Relaxed structures from a DFT study of an O vacancy near the interface of amorphous SiO2 on monolayer MoS2

They can include metastable forms and reference structures, such as a clean host or a free molecule. Learned potentials proposed many of the starting structures, and made any amorphous part.

A periodic cell (H16Mo32O171S64Si82), relaxed in HSE06+D3(BJ):
365
Lattice="12.6898 10.9897 0 -12.6898 10.9897 0 0 0 22.2049" pbc="T T T"
S -0.774 2.845 1.492
S 2.392 2.853 1.495
S -5.535 5.587 1.494
S -2.354 5.589 1.491
S 0.814 5.597 1.492
S 3.982 5.59 1.498
S -7.124 8.343 1.495
S -3.945 8.343 1.482
S -0.782 8.337 1.493
S 2.408 8.339 1.522
S 5.573 8.341 1.493
S 8.751 8.354 1.501
S -11.884 11.09 1.506
S -8.715 11.093 1.495
S -5.542 11.092 1.486
S -2.362 11.086 1.48
S 0.807 11.093 1.487
S 3.98 11.095 1.481
S 7.157 11.091 1.492
S 10.331 11.085 1.501
S -7.12 13.841 1.493
S -3.946 13.836 1.489
S -0.776 13.843 1.485
S 2.392 13.85 1.485
S 5.575 13.842 1.486
S 8.748 13.832 1.492
S -5.537 16.575 1.504
S -2.355 16.587 1.499
S 0.811 16.595 1.498
S 3.98 16.587 1.497
S -0.783 19.332 1.511
S 2.404 19.333 1.537
Mo 0.811 1.934 3.036
Mo -3.943 4.674 3.026
Mo -0.773 4.681 3.026
Mo 2.396 4.681 3.036
Mo -5.526 7.425 3.019
Mo -2.366 7.423 3.025
Mo 0.805 7.425 3.033
Mo 3.989 7.418 3.034
Mo 7.167 7.426 3.025
Mo -10.294 10.186 3.047
Mo -7.124 10.181 3.029
Mo -3.953 10.169 3.016
Mo -0.778 10.172 3.023
Mo 2.395 10.187 3.028
Mo 5.565 10.182 3.024
Mo 8.737 10.174 3.037
Mo -8.708 12.927 3.027
Mo -5.532 12.921 3.027
Mo -2.361 12.918 3.022
Mo 0.811 12.924 3.022
Mo 3.981 12.93 3.014
Mo 7.157 12.922 3.028
Mo 10.33 12.921 3.034
Mo -7.124 15.666 3.037
Mo -3.942 15.663 3.031
Mo -0.774 15.672 3.028
Mo 2.396 15.672 3.034
Mo 5.567 15.667 3.03
Mo -2.366 18.416 3.041
Mo 0.804 18.416 3.047
Mo 3.989 18.409 3.042
Mo -0.777 21.163 3.046
S 5.58 8.338 4.545
S -2.374 11.079 4.543
S 3.977 11.114 4.549
S -0.773 13.842 4.546
S 2.398 2.849 4.572
S -0.773 2.86 4.556
S -5.528 5.594 4.561
S -2.363 5.592 4.559
S 0.805 5.597 4.572
S 3.983 5.592 4.576
S -7.105 8.339 4.554
S -3.95 8.341 4.556
S -0.782 8.342 4.565
S 2.397 8.349 4.565
S 8.736 8.341 4.573
S -11.882 11.099 4.583
S -8.705 11.11 4.566
S -5.532 11.09 4.562
S 0.806 11.096 4.564
S 7.147 11.094 4.569
S 10.317 11.088 4.567
S -7.118 13.833 4.569
S -3.942 13.83 4.566
S 2.397 13.834 4.562
S 5.566 13.835 4.563
S 8.743 13.836 4.569
S -5.528 16.582 4.566
S -2.363 16.578 4.569
S 0.806 16.58 4.577
S 3.986 16.577 4.575
S -0.782 19.33 4.584
S 2.399 19.335 4.579
H 4.872 9.002 6.591
H -7.874 8.928 6.708
O -1.48 12.351 7.08
O -1.408 1.432 7.174
H -0.944 6.812 7.192
O 4.617 9.738 7.154
O -8.19 9.636 7.274
H -0.881 17.688 7.327
H -2.066 11.657 7.387
H 10.654 11.749 7.437
O -1.807 4.022 7.729
O -1.76 6.716 7.687
H -2.65 8.344 7.662
O -3.192 9.146 7.709
O 9.59 9.072 7.734
O -1.759 14.944 7.696
H -2.546 19.266 7.716
O -1.693 17.615 7.832
O 0.617 13.744 7.93
O -5.648 9.936 8.029
Si -1.01 13.554 8.037
Si -1.025 2.667 8.131
O 0.591 2.926 8.067
O 7.127 9.835 8.073
Si 5.561 10.066 8.412
Si -7.203 10.158 8.434
Si -1.921 5.378 8.611
Si -4.433 9.128 8.738
O -7.603 11.696 8.721
Si -1.91 16.231 8.674
Si 8.357 9.045 8.769
O 5.246 11.587 8.843
O 3.067 13.106 8.91
O -9.671 13.335 9.062
O -3.408 5.448 9.223
O 7.949 7.541 9.189
O -4.858 7.625 9.16
Si 1.508 13.301 9.221
O -3.411 16.284 9.261
Si 1.46 2.516 9.381
O -6.108 5.38 9.516
O 5.469 14.096 9.488
O 5.235 9.061 9.629
Si 4.518 12.806 9.583
Si -8.221 12.868 9.624
O -1.338 13.194 9.601
O -7.205 14.111 9.596
O -6.129 16.387 9.588
O -1.376 2.31 9.696
O -0.703 5.328 9.671
O 0.871 11.872 9.727
Si -4.735 6.169 9.815
O -7.368 9.314 9.792
O -0.752 16.089 9.791
O 0.871 1.058 9.861
Si -4.698 17.081 9.857
O 8.729 9.798 10.145
O -4.057 9.884 10.11
Si 5.508 15.475 10.32
O 4.032 16.108 10.295
O 4.003 5.114 10.396
O -1.573 10.726 10.399
O 11.155 10.796 10.447
Si -0.596 12.012 10.428
O 1.251 14.413 10.391
Si -7.194 15.498 10.411
O 1.611 16.999 10.432
Si -0.615 1.133 10.524
O 1.626 6.157 10.548
O 1.133 3.614 10.559
Si 0.534 15.828 10.722
Si 0.434 5.079 10.802
O 3.621 18.612 10.776
Si -3.067 10.707 11.042
O 3.745 7.573 11.14
Si -8.247 8.946 11.069
Si 4.549 8.933 11.061
Si 9.655 10.698 11.068
O 9.038 12.204 11.138
Si 3.083 17.145 11.069
Si 3.086 6.136 11.231
O -3.616 12.237 11.167
O -8.343 12.492 11.189
O 4.349 12.562 11.172
O 3.495 10.132 11.31
O -4.631 6.104 11.432
O -9.321 10.11 11.383
O -4.591 17.03 11.47
O -2.171 5.913 11.884
O 5.843 15.325 11.906
O -0.281 12.387 11.971
O -6.858 15.364 11.998
O -2.155 16.954 12.038
O -0.328 1.463 12.088
O -3.614 3.659 12.135
O 5.708 8.972 12.192
Si -9.016 11.459 12.22
Si 3.722 11.477 12.182
Si -3.583 5.276 12.332
O -7.225 8.787 12.319
O -3.547 14.638 12.266
O 0.151 15.966 12.305
Si -4.1 13.125 12.432
Si 8.572 13.131 12.379
Si -3.558 16.26 12.429
O 0.743 10.008 12.527
O -3.036 10.064 12.532
O -5.72 13.145 12.497
O 6.954 13.103 12.465
O 9.682 10.099 12.578
O 0.69 21.045 12.582
Si -0.764 6.047 12.676
O -0.243 7.591 12.728
O 2.323 12.074 12.704
O 3.032 16.883 12.673
O 2.912 5.754 12.808
O -10.391 12.109 12.753
O -0.203 18.585 12.797
Si 0.794 11.595 12.88
Si -0.827 17.104 12.936
Si -11.922 11.635 12.957
Si 6.053 14.278 13.11
Si -6.635 14.288 13.175
O -7.981 11.032 13.395
O 4.742 11.074 13.376
Si 0.638 8.707 13.477
Si 5.832 9.88 13.524
Si 0.658 19.733 13.521
Si -6.933 9.801 13.551
O -5.425 10.343 13.57
O 7.314 10.455 13.69
O 9.117 12.37 13.723
O 2.162 19.151 13.736
O 2.119 8.095 13.757
Si -3.861 10.671 13.799
Si 8.888 10.755 13.842
O -3.626 12.289 13.755
O -8.022 13.759 13.829
O 4.67 13.786 13.794
O -3.77 5.573 13.895
O -3.83 16.588 13.975
Si 2.722 17.661 14.053
O -1.18 5.749 14.24
Si 2.689 6.632 14.154
O 0.351 11.828 14.403
O -5.808 14.888 14.439
O 6.914 14.886 14.35
O 0.373 0.847 14.499
O -1.287 16.953 14.482
O 5.528 8.986 14.816
O 4.114 6.758 14.922
O -7.158 9 14.921
O 0.02 9.247 14.889
O 4.109 17.746 14.891
Si -2.625 5.955 14.967
O 1.575 16.929 14.954
O 0.052 20.236 14.951
O 1.576 5.955 15.131
Si -2.781 17.037 15.113
O -3.325 10.028 15.16
O 9.435 10.119 15.206
Si -8.6 13.817 15.345
Si 4.128 13.847 15.323
O 2.831 3.802 15.377
O -3.073 7.433 15.433
O 2.872 14.821 15.368
O -3.321 18.491 15.55
Si 0.272 10.705 15.56
Si 0.288 21.687 15.642
Si -7.882 7.876 15.813
Si 4.831 7.917 15.785
O 3.662 12.397 15.845
O -9.066 12.366 15.857
Si -5.899 14.638 16.036
Si 6.856 14.661 15.952
Si 1.802 15.78 16.075
Si 1.826 4.755 16.187
O -2.627 4.955 16.235
Si -3.36 8.81 16.216
Si 9.267 8.93 16.284
O 1.683 10.699 16.336
O 5.291 14.43 16.298
O -11.004 10.67 16.436
O 7.689 13.34 16.421
O -7.467 14.398 16.352
O -2.756 16.008 16.353
O -0.876 11.178 16.545
O -5.067 13.308 16.471
O 0.525 14.874 16.536
O 11.828 11.164 16.629
O 0.546 3.865 16.666
O -9.014 8.615 16.696
O 3.702 8.677 16.656
O -5.182 4.913 16.769
O -6.779 7.269 16.848
O 5.958 7.375 16.833
O -5.289 15.862 16.908
O -4.791 8.921 16.995
Si -9.978 11.754 17.037
Si 2.691 11.781 16.975
O 7.843 9.157 17.05
O -2.153 8.919 17.26
O -2.197 19.914 17.314
Si -3.692 4.899 17.45
O 2.392 16.444 17.433
O 2.487 5.35 17.545
O -3.058 12.036 17.616
Si -3.795 15.857 17.58
O 9.651 12.067 17.662
O 1.872 12.947 17.725
O 1.913 1.927 17.818
Si 8.446 13.107 17.848
Si -5.989 8.259 17.883
Si 6.685 8.381 17.9
Si -1.501 11.771 17.897
Si -4.278 13.042 17.873
Si 0.623 13.971 17.904
Si 0.664 2.948 18.021
O 3.59 10.977 18.043
Si 11.198 11.769 17.974
Si -8.802 9.347 18.124
Si 3.855 9.383 18.104
O -9.026 10.95 18.058
O -3.593 3.534 18.303
O -0.713 13.144 18.255
O -0.677 2.125 18.363
O -3.374 6.145 18.397
O -3.649 14.457 18.365
O -7.201 9.196 18.482
O 5.443 9.257 18.511
O -3.474 17.055 18.581
O -0.017 8.437 18.717
Si -1.52 9.044 18.734
O -0.016 19.453 18.727
Si -1.532 20.03 18.779
H -5.859 11.771 18.855
H 6.849 11.883 18.857
O -5.28 12.515 19.024
O 7.409 12.646 18.996
Si 2.082 16.209 19.022
Si 2.122 5.184 19.131
O -9.932 8.729 19.097
O 2.739 8.712 19.053
O -1.393 10.639 19.059
O 11.261 10.63 19.131
O 1.002 14.986 19.107
O 1.052 3.953 19.23
O -5.251 7.679 19.197
O 7.445 7.784 19.19
Si -3.755 7.158 19.599
Si 1.315 8.135 19.604
H 3.961 15.123 19.571
Si 1.318 19.137 19.611
O 1.47 6.531 19.704
O -2.577 8.277 19.706
O 1.464 17.531 19.68
Si -3.804 18.187 19.679
H 3.956 4.11 19.828
O 3.44 15.881 19.833
O -2.564 19.237 19.754
O 3.451 4.903 20.005
O -3.82 6.449 21.038
O 0.992 8.818 21.023
O 0.982 19.796 21.038
O -3.945 17.588 21.161
H -4.633 6.032 21.326
H -4.747 17.13 21.418
H 1.649 8.743 21.721
H 1.643 19.726 21.735
